Simulation summary

GGA-PBEsol gives Si_C (site 2 of 6) in Ta3TiV2C6 (No. 156) (1 out of 24) a density of states within about 0.4 eV of the Fermi level of 0.390 states/eV per atom. r²SCAN gives NaBa3Ta2O9 (P-3m1) a density of states within about 0.4 eV of the Fermi level of 0.644 states/eV per atom. rMS-RPBEl gives Ta5Nb2C7 (No. 166) a density of states within about 0.4 eV of the Fermi level of 0.316 states/eV per atom. HSE gives BaIn3Bi2 (No. 12) a density of states within about 0.4 eV of the Fermi level of 0.341 states/eV per atom.